Q: What does DFT-HSE06 give for N on O's site next to a vacancy of O in MgO (Fm-3m) (charge 0, spin 1/2, about C2v symmetry, nucleus: Mg with 5 O at 2.02 to 2.09 Å, with the most spin, mean of 2 alike) (remark: the isotropic part lacks core polarization)?
A: The isotropic part of the ²⁵Mg hyperfine tensor is -13.8 MHz and the b(²⁵Mg) = (A∥ − a)/2 is -1.58 MHz.